Computed values

Task: estimate the r2SCAN result for Zr6CuSe2 (P-62m, no. 189).
Answer: abs. cross section per particle volume (small sphere in water, 400–700 nm) 14 μm²/μm³ and abs. cross section per particle volume (small sphere in water, 700–1350 nm) 4.3 μm²/μm³

Task: estimate the r2SCAN result for Ca2AgAl4Si3 (P-4m2).
Answer: abs. cross section per particle volume (small sphere in water, 400–700 nm) 12 μm²/μm³ and abs. cross section per particle volume (small sphere in water, 700–1350 nm) 4.7 μm²/μm³

Task: estimate the r2SCAN result for LaMgIr (P-62m, no. 189).
Answer: abs. cross section per particle volume (small sphere in water, 400–700 nm) 15 μm²/μm³ and abs. cross section per particle volume (small sphere in water, 700–1350 nm) 5.2 μm²/μm³

Q: What does r2SCAN give for Ca2CoCuN (P4/mmm)?
A: The abs. cross section per particle volume (small sphere in water, 400–700 nm) is 22 μm²/μm³ and the abs. cross section per particle volume (small sphere in water, 700–1350 nm) is 8.7 μm²/μm³.

Q: What does r2SCAN give for Ba2Ag5Al5 (Amm2, no. 38)?
A: The abs. cross section per particle volume (small sphere in water, 400–700 nm) is 15 μm²/μm³ and the abs. cross section per particle volume (small sphere in water, 700–1350 nm) is 5.0 μm²/μm³.

Q: What does r2SCAN give for LaPt2Ga5 (Immm, no. 71)?
A: The abs. cross section per particle volume (small sphere in water, 400–700 nm) is 14 μm²/μm³ and the abs. cross section per particle volume (small sphere in water, 700–1350 nm) is 4.8 μm²/μm³.

Task: estimate the r2SCAN result for ordered ScMg0.5Zn1.5 (P-3m1, no. 164).
Answer: abs. cross section per particle volume (small sphere in water, 400–700 nm) 17 μm²/μm³ and abs. cross section per particle volume (small sphere in water, 700–1350 nm) 7.8 μm²/μm³

Q: What does r2SCAN give for Ca3Tl5 (Cmcm, no. 63)?
A: The abs. cross section per particle volume (small sphere in water, 400–700 nm) is 21 μm²/μm³ and the abs. cross section per particle volume (small sphere in water, 700–1350 nm) is 2.9 μm²/μm³.

Task: estimate the r2SCAN result for CaAu8Zn2 (C2/m, no. 12).
Answer: abs. cross section per particle volume (small sphere in water, 400–700 nm) 19 μm²/μm³ and abs. cross section per particle volume (small sphere in water, 700–1350 nm) 3.4 μm²/μm³

Task: estimate the r2SCAN result for BaLa2YRu (P4/mmm, no. 123).
Answer: abs. cross section per particle volume (small sphere in water, 400–700 nm) 16 μm²/μm³ and abs. cross section per particle volume (small sphere in water, 700–1350 nm) 7.1 μm²/μm³

Task: estimate the r2SCAN result for Pd3Se2 (C2/c, no. 15).
Answer: abs. cross section per particle volume (small sphere in water, 400–700 nm) 21 μm²/μm³ and abs. cross section per particle volume (small sphere in water, 700–1350 nm) 5.5 μm²/μm³

Task: estimate the r2SCAN result for MgZn2-type DyOs2.
Answer: abs. cross section per particle volume (small sphere in water, 400–700 nm) 11 μm²/μm³ and abs. cross section per particle volume (small sphere in water, 700–1350 nm) 3.6 μm²/μm³

Task: estimate the r2SCAN result for Y2Mg3Ag2 (C2/m, no. 12).
Answer: abs. cross section per particle volume (small sphere in water, 400–700 nm) 28 μm²/μm³ and abs. cross section per particle volume (small sphere in water, 700–1350 nm) 5.0 μm²/μm³

Task: estimate the r2SCAN result for LaMg4Ni2 (P4_2/mnm, no. 136).
Answer: abs. cross section per particle volume (small sphere in water, 400–700 nm) 17 μm²/μm³ and abs. cross section per particle volume (small sphere in water, 700–1350 nm) 4.2 μm²/μm³

Task: estimate the r2SCAN result for LaIrSiN (P4/nmm, no. 129).
Answer: abs. cross section per particle volume (small sphere in water, 400–700 nm) 10 μm²/μm³ and abs. cross section per particle volume (small sphere in water, 700–1350 nm) 8.5 μm²/μm³

Q: What does r2SCAN give for HfTaGa6 (P4/mmm)?
A: The abs. cross section per particle volume (small sphere in water, 400–700 nm) is 5.9 μm²/μm³ and the abs. cross section per particle volume (small sphere in water, 700–1350 nm) is 3.3 μm²/μm³.